Cd contact on CdSe(0001)
functional: r²SCAN with HSE06 band edges
remark: this method failed a lab check: a barrier's change between two contacts on one III–V crystal; this method failed a lab check: a barrier's change between two nitrides or other such compounds on Si or Ge
Schottky barrier Φn: -0.09 eV
Schottky barrier Φp: 1.50 eV

Cd(0001) on TiSi2(111) (C54 structure)
functional: r²SCAN+rVV10
work of interfacial separation per unit area: 0.94 J m-2
Wad (capped at 2γ_metal): 0.92 J m-2
angle of contact: 0 deg
interlayer distance at the interface: 2.25 Å

R-3m YOF(01-12)/I41/amd Mo2N(101) interface, which rearranged
functional: r²SCAN+rVV10
remark: an idealized interface; this method failed its lab check
inverse interface capacitance (electronic response only): 0.0 m²/F
additional equivalent oxide thickness (EOT) with clamped ions: 0.0 Å

P41212 Ti5Si4(001)/Pmn21 AgCd2GaS4(100) interface
functional: r²SCAN+rVV10 with HSE06 band edges
remark: this method failed a lab check: a barrier's change between two metals on one substrate
Schottky barrier Φn: 0.31 eV
Schottky barrier Φp: 1.92 eV

Fm-3m ThN(110)/Ia-3 In2O3(110) interface
functional: r²SCAN+rVV10 with HSE06 band edges
remark: this method failed a lab check: a barrier's change between two metals on one substrate
Schottky barrier Φn: -0.71 eV
Schottky barrier Φp: 3.32 eV

Im-3m Mo(110)/Pm-3m TiTc(110) interface
functional: r²SCAN+rVV10
interface separation energy: 6.57 J m-2
shortest distance across the interface: 2.63 Å
Φ(Mo) − Φ(TiTc): 0.11 eV

YCu5 on AlN(10-10)
functional: DFT-r2SCAN
interface energy: 1.23 J m-2

Ag(001) deposited on Nb2O5(111) (B-type pentoxide structure)
functional: r²SCAN+rVV10
remark: this method failed a lab check: a work of adhesion's change between two substrates
work of interfacial separation per unit area: 0.73 J m-2
Wad (capped at 2γ_metal): 0.73 J m-2
angle of contact: 116 deg

In(101) deposited on SnO2-terminated BaSnO3(001) (cubic perovskite structure)
functional: r²SCAN+rVV10 with HSE06 band edges
Schottky barrier Φn: -0.32 eV

Tb0.8Sr0.2O1.4 on a 4H-SiC substrate
functional: r²SCAN with hybrid band edges
remark: a learned potential made the glass; this method failed a lab check: barrier for electrons; 4f levels left out
CBO (Tb0.8Sr0.2O1.4 relative to 4H-SiC): -0.188 eV

P6322 Ni3N(0001)/F-43m CdS(111)A interface
functional: r²SCAN+rVV10
shortest distance across the interface: 2.11 Å
dipole-induced potential shift at the interface: -0.48 eV

Ta0.9Sr0.1O2.35 on a GaN substrate
functional: r²SCAN with hybrid band edges
remark: a learned potential made the glass
VBO (GaN relative to Ta0.9Sr0.1O2.35): 1.148 eV